Hf2ZrS4Se2 in Cm was studied in r²SCAN+D3(BJ) (remark: doubtful), where its CBM effective mass equals 0.59 m₀.

Within DFT-r2SCAN, MgPb7S8 in C2/m is found to have a CBM effective mass of 0.23 m₀.

GaB3N4 in P-43m was studied in LMBJ, where its CBM effective mass equals 0.51 m₀.

AgZn2AlS4 in I-42m was studied in DFT (LDA), where its CBM effective mass equals 0.18 m₀.

Within HSEsol+SOC, LuBiO4 in C2/c is found to have a CBM effective mass of 0.32 m₀.

MgCd4Se5 in Cm was studied in DFT-r2SCAN, where its CBM effective mass equals 0.13 m₀.

AgCuAlGaSe4 in Pm was studied in TASK, where its CBM effective mass equals 0.16 m₀.

RbCdIrCl6 in P312 was studied in DFT-PBEsol (remark: doubtful), where its CBM effective mass equals 4.72 m₀.

Within DFT-PBEsol, Sn3TeO4Br2 in Amm2 is found to have a CBM effective mass of 0.32 m₀.

ZrTeSe4 in C2/m was studied in TM, where its CBM effective mass equals 0.17 m₀.

chalcopyrite LiGaSe2 was studied in DFT-PBEsol, where its CBM effective mass equals 0.23 m₀.

An ultrathin sheet of PdSe6I2 in P-1 (2-layer slab) was studied in r²SCAN+D3(BJ), where its CBM effective mass equals 2.10 m₀.

Within DFT-PBEsol, K4Ca4As3P in I4mm is found to have a CBM effective mass of 0.25 m₀.

An ultrathin sheet of CoSeBr in C2/m (2-layer slab) was studied in HISS, where its CBM effective mass equals 0.47 m₀.

Within PBEsol+U, Al2MoO6 in P4_2/mnm is found to have a CBM effective mass of 0.98 m₀.

An ultrathin sheet of 3R-Lu2CCl2 (thickness 1 layer) was studied in DFT-r2SCAN, where its CBM effective mass equals 0.34 m₀.